First-principles data

| Formula | Symmetry | System | Theory | Remark | Result |
|---|---|---|---|---|---|
| the reaction CH3CH2I* → CH2CH2I* + H* on Ir(111) precovered with 3.1 acac per nm² | - | 1.61 nm² cell, acac: acetylacetonate | harmonic transition-state theory on RPBE//rev-vdW-DF2 | the layer has a lower arrangement that the search missed; the barrier may be too high, as the path starts above the reactants' lowest state; the layer rearranges into a higher form than its reference, and a lower one may exist; the search may have missed a lower arrangement of the layer; the reactant is unbound in this method, so this means little | lg(k_fwd/s⁻¹) at 200 °C -12.1; lg(k_fwd/s⁻¹) at 300 °C -7.9; lg(k_fwd/s⁻¹) at 400 °C -4.9 |
| splitting of surface-bound AlH(CH₃)₂ into surface-bound Al(CH₃)₂ and H on the Al/Co-terminated (110) face of CoAl already carrying 3.3 CH₂CHCH₂ adsorbates per square nanometer | - | in-plane cell area 0.91 nm² | harmonic transition-state theory on optB88-vdW//rev-vdW-DF2 | the same calculation in rev-vdW-DF2 missed its lab check on clean surfaces' barriers | lg(k_fwd/s⁻¹) at 200 °C 11.2; lg(k_fwd/s⁻¹) at 300 °C 11.5; lg(k_fwd/s⁻¹) at 400 °C 11.8; log10 of the reverse rate constant in s⁻¹ at 300 °C, per site at unit coverages 8.9; log10 γ (reaction probability per gas-phase collision with the surface, no blocking by the layer, 300 °C) 0.0 |
| migration of the complex of substitutional Ti and a vacancy on Ru sites along the Σ3 (111) symmetric tilt grain boundary about [11̄0] in CsCl-structured RuAl | - | - | GGA-PBEsol | not checked against measurements; the defect's lowest form includes an antisite, and might come apart; not relaxed in its magnetic state | ΔE_seg (reference: same defect in bulk RuAl, negative = segregation favored) -1.32 eV |
| amorphous In-Ga-O with In:Ga = 1:2 | - | O atom (of a hydroxyl; neighbours In at 2.18 Å (which has 5 O), In at 2.21 Å (5 O); H at 0.970 Å; 0.97 Å from the defect) at interstitial H (charge -1; as a hydroxyl; nearest metals Ga at 2.3 Å, In at 2.5 Å, In at 2.5 Å, In at 2.8 Å and Ga at 3.1 Å) | r2SCAN ΔSCF | a learned potential made the glass; metals trap two of the electrons, and in HSE06 such forms are almost never as stable as charge +1; includes a lasting rearrangement of the glass; without the cell's charged background, about 0.2 eV higher per unit of positive charge | O 1s binding energy relative to the average for oxygen in the defect-free film 0.36 eV |
| hexagonal Ru (ruthenium metal) | #194 | under (0001)[21̄1̄0] shear, all other stress components relaxed | r²SCAN | past the first instability in r2SCAN | relative change in shear-plane spacing at 21% shear strain 2.7 % |
| tetragonal (P42/nmc) HfO2 with Ba on 6.25% of the cation sites and compensating vacancies on 3.12% of the O sites | - | clamped to the polar phase's (111) plane at 0% biaxial strain, in its own lowest orientation, one quasi-random Hf30Ba2O62 cell | r²SCAN | the same calculation in r2SCAN+rVV10 missed its lab check; the tetragonal cell is distorted, and is tetragonal only on average | energy referenced to the polar Pca21 film 7.5 meV per formula unit |
| single F atom on free-standing graphene, divacancy with 4 rim C → O substitutions | - | - | transition-state theory on HSE06-D3(BJ) on r2SCAN+rVV10 geometries | not checked against measurements; the atom probably desorbs more easily than it passes; rough, by a factor of ten or more; no tunnelling | lg(k_cross/s⁻¹) for the barrier through the sheet (from the landing site, 25 °C) -67.7; lg(k_cross/s⁻¹) for the barrier through the sheet (from the landing site, 400 °C) -22.8 |
| H-covered Si(110) with one adatom bound to each topmost Si | - | etch step (*Si)(*SiH)2SiH + I(g) → (*Si)(*SiH)2Si• + HI(g) (I• taking H), simulation cell of 1.25 nm² | r2SCAN+rVV10 | - | Δμ per cell along the outward normal (final minus initial surface, any gaseous product removed) -0.01 e Å |
| OH-covered monoclinic HfO₂(1̄11) (2.3 terminal OH nm⁻², 2.3 bridging OH nm⁻²) | - | band of the bend of OH bonded to two Hf (the 3rd highest in wavenumber of 3 such; one mode per cell) at the reacting site after the step O-H* + Si2Cl6 → O-Si(SiCl3)Cl2* + HCl (SiCl3 = trichlorosilyl), in-plane cell area of 1.3 nm² | r2SCAN+rVV10 | not checked against measurements; the product may have lower forms; less sure, as it couples to atoms that were held | out-of-plane IR intensity per cell 11 km/mol |
| top-layer ZrSSe (S-Zr-Se from the bottom) over bottom-layer GaSe, AbbA CbA stacking | - | site order bottom to top, uppercase = anion, coherently strained layers | r2SCAN+rVV10 | not checked against measurements | ΔE_stack w.r.t. AbbA BaC -11.69 meV per unit cell; spacing of the atomic planes bounding the van der Waals gap 3.124 Å; potential step ΔV (upper minus lower vacuum) -106.4 mV; rigid-layer shear mode frequency 15.7 cm^-1; layer-breathing mode (LBM) frequency for rigid layers 29.5 cm^-1; interlayer electron transfer (bottom to top) 0.99 ×10¹² cm⁻² |
| amorphous In-Ga-Zn oxide (In:Ga:Zn = 5:1:3) | - | O atom (bonded to 2 In and 1 Zn; to 2 In and 2 Zn without the defect; 2.90 Å from the defect) at an O vacancy holding one H (charge +1; as H on metal; the missing O was bonded to 1 In, 1 Ga and 1 Zn; nearest metals Ga at 1.7 Å, Zn at 1.8 Å, In at 2.3 Å, Zn at 3.4 Å and In at 3.5 Å) | r²SCAN | such values missed their lab check; a learned potential made the glass | electric quadrupole coupling constant C_Q of the O-17 nucleus 5.07 MHz; quadrupolar asymmetry 0.57 |
| alpha-stannous oxide | - | interstitial hydrogen atom neighboring an interstitial hydrogen atom (Hᵢ–Hᵢ), charge +2, C1 symmetry, local vibrational mode: the highest of 6, mainly a stretch of O-H | RPBE at r2SCAN's lattice | the structure may be metastable in r2SCAN | harmonic frequency 3334 cm^-1 |
| tetragonal (P42/nmc) Hf0.5Zr0.5O2 with Ti on 12.5% of the cation sites | - | clamped to the polar phase's (111) plane at 0% biaxial strain, in its own lowest orientation, one quasi-random Hf14Zr14Ti4O64 cell | HSE06 on r2SCAN+rVV10 geometries | the same calculation in r2SCAN+rVV10 missed its lab check; the tetragonal cell is distorted, and is tetragonal only on average | energy referenced to the polar Pca21 film 13.0 meV per formula unit |
| clean Ti(0001) | - | ordered monolayer of the phosphonic acid C18H39O3P (R-PO(OH)2 → RPO3H* + ½ H2, R = octadecyl), 4.49 molecules/nm², 1 per cell | r2SCAN+rVV10 on rev-vdW-DF2 geometries | not checked against measurements; r2SCAN+rVV10's magnetism here may be an artefact; without spin, though the layer may be magnetic | reaction energy per molecule relative to the uncoated surface and gas-phase molecules (negative = favorable) -5.65 eV |
| amorphous In-Ga-O with In:Ga = 1:1 | - | O atom (neighbours Ga at 1.90 Å (which has 3 O), In at 2.10 Å (6 O), In at 2.17 Å (6 O); 2.13 Å from the defect) at an O vacancy (charge 0; the missing O was bonded to 1 In and 2 Ga; nearest metals Ga at 1.5 Å, Ga at 1.7 Å, In at 2.3 Å, In at 3.5 Å and In at 3.6 Å), 1 eV broadening applied, energy calibrant: measured ZnO peak | LAK with a full core hole on r2SCAN geometries | such values missed their lab check; a learned potential made the glass | photon energy at which the O K-edge absorption cross section first reaches 0.25 Mb 530.99 eV; O K-edge XAS intensity-weighted average energy (IWAE, 528–548 eV) 538.42 eV; photon energy of the 1st of 4 absorption maxima at the oxygen K edge 533.1 eV; O K-edge XAS peak position (peak 2 of 4) 537.4 eV; hν at O K-edge XAS peak 3 of 4 539.7 eV; O K-edge XAS peak position (4th of 4 peaks) 545.4 eV |
| cleavage of the Ga–Sb bond by H₃PO₄ in water for the GaCl₂(H₂O)-SbH₂ cluster model of GaSb | - | 3 additional explicit waters, etchant concentration 1 mol/L, via initial coordination of the entering group to the metal | ωB97M-V/SMD//B3LYP-D4 | this method missed its lab check; the metal has fewer neighbors than in many solids, so may react far more easily than its film; the metal may hold too few waters; ωB97M-V's barriers on metals are below measured ones | gas-phase electronic contribution to the activation free energy at 25 °C 117.1 kJ mol⁻¹; implicit-solvent correction to the activation free energy at 25 °C -26.9 kJ mol⁻¹; ZPE contribution to ΔG‡ at 25 °C -8.2 kJ mol⁻¹; thermal enthalpy part of the Gibbs energy barrier at 25 °C -2.0 kJ mol⁻¹; −TΔS‡ at 25 °C 4.4 kJ mol⁻¹ |